Computed values

At the a dielectric-dependent hybrid with spin–orbit coupling level, the junction between K₀.₅Ag₀.₅Ta₀.₇₅Nb₀.₂₅O₃ and LaScO₃, coherently strained to (001)-oriented GdScO₃ shows an E_v(K₀.₅Ag₀.₅Ta₀.₇₅Nb₀.₂₅O₃) - E_v(LaScO₃) of 0.264 eV, a calculated E_g(K₀.₅Ag₀.₅Ta₀.₇₅Nb₀.₂₅O₃) of 3.219 eV and a calculated E_g(LaScO₃) of 6.209 eV.

At the r2SCAN+rVV10 with HSE06 band edges level, tetragonal InGaAs₂(100) [zincblende (110)] with a rhombohedral BaTiO₃(112̄0) overlayer shows an E_v(BaTiO₃) - E_v(InGaAs₂) of -3.90 eV and an E_c(BaTiO₃) - E_c(InGaAs₂) of -0.79 eV.